{"formula": "PtNiGeSi", "sg": "Pm", "xc": "MACE-MPA-0 (machine-learned potential)", "VRH shear modulus G [GPa]": 59.45, "Young's modulus E in the Hill approximation [GPa]": 157.7}
{"formula": "B2NP", "sg": "P-6m2", "xc": "PET-MAD-S 1.6+D3(BJ) (machine-learned potential)", "VRH shear modulus G [GPa]": 47.31, "Young's modulus E in the Hill approximation [GPa]": 123.1, "c11 [GPa]": 493.5, "c12 [GPa]": 264.2, "c13 [GPa]": 0.57, "c33 [GPa]": 36.22}
{"formula": "cubic perovskite potassium niobium oxide", "xc": "GGA-PBEsol", "VRH shear modulus G [GPa]": 120.4, "Young's modulus E in the Hill approximation [GPa]": 298.4, "c11 [GPa]": 418.3, "c12 [GPa]": 76.99, "c44 [GPa]": 94.99, "experiment": "C11 = 255 GPa (cubic, high-temperature cubic phase), C12 = 80 GPa (cubic perovskite), C44 = 90 GPa (cubic, high-temperature cubic phase)"}
{"formula": "Al4PAs2Sb", "sg": "Pmm2", "xc": "PET-OMat-S (machine-learned potential)", "VRH shear modulus G [GPa]": 36.94, "Young's modulus E in the Hill approximation [GPa]": 93.11}
{"formula": "B2 MoW", "sg": "Pm-3m", "xc": "PET-OMat-S (machine-learned potential)", "VRH shear modulus G [GPa]": 133.7, "Young's modulus E in the Hill approximation [GPa]": 344.6, "c11 [GPa]": 474.5, "c12 [GPa]": 171.6, "c44 [GPa]": 122.9, "ν_VRH": 0.289}
{"formula": "L12 Cu3Al", "sg": "Pm-3m", "xc": "PET-MAD-S 1.6 (machine-learned potential)", "VRH shear modulus G [GPa]": 62.45, "Young's modulus E in the Hill approximation [GPa]": 161.1, "c11 [GPa]": 163.3, "c12 [GPa]": 110.0, "c44 [GPa]": 109.1, "ν_VRH": 0.290, "experiment": "Cu3Al (bcc, Im-3m): Young's modulus = 81.4 GPa (polycrystal, 873 K)"}
{"formula": "CaHgF3", "sg": "R3c", "xc": "PET-MAD-S 1.6 (machine-learned potential)", "VRH shear modulus G [GPa]": 18.53, "Young's modulus E in the Hill approximation [GPa]": 50.16, "c11 [GPa]": 98.37, "c12 [GPa]": 62.33, "c13 [GPa]": 45.66, "c33 [GPa]": 53.67}
{"formula": "Hg2Zn4Se3Te3", "sg": "P3m1", "xc": "LDA", "remark": "doubtful", "VRH shear modulus G [GPa]": 16.38, "Young's modulus E in the Hill approximation [GPa]": 45.32, "c11 [GPa]": 82.50, "c12 [GPa]": 57.43, "c13 [GPa]": 48.58, "c33 [GPa]": 113.7}